DFT results

At3 Cu1 Li2 (space group Cc)
functional: r²SCAN+rVV10
per-atom electron population of the occupied Cu(3d) states: 9.9
occupied Cu 3d band center relative to the valence band maximum: -1.00 eV
per-atom electron population of the occupied At(6p) states: 5.6
occupied At 6p band center relative to the valence band maximum: -2.58 eV

Ir1 Ni3 Si2 (space group Pmc2_1)
functional: r²SCAN
per-atom electron population of the occupied Ni(3d) states: 8.9
occupied Ni 3d band center relative to the Fermi level: -2.35 eV
per-atom electron population of the occupied Ir(5d) states: 8.2
occupied Ir 5d band center relative to the Fermi level: -3.73 eV
per-atom electron population of the occupied Si(3p) states: 3.0
occupied Si 3p band center relative to the Fermi level: -5.11 eV